Computed values

When tetragonal BaCa2CsSb2 (P4/nmm, #129) is calculated with r²SCAN+rVV10 (remark: the magnetic order is undecided), the highest magnetic moment on any atom is 0.21 Bohr magnetons, the saturation magnetisation μ_0M_s is 0.05 T and the modulus of the electron spin polarization P(EF) is 78 %.
We ran r2SCAN on Sn5Te6 (P-1) and found that its cell volume per atom is 33 Å^3/atom.
When the (10-11) face of rhombohedral As3InO9 (R-3m, #166) is calculated with r²SCAN+rVV10, the valence band maximum below the vacuum level is 7.8 eV.
When stannite BeCu2S4Sn is calculated with DD-r²SCANH with spin-orbit coupling, the difference between the lowest direct and fundamental band gaps (E_dir − Eg) in DD-r2SCANH is 0.00 eV.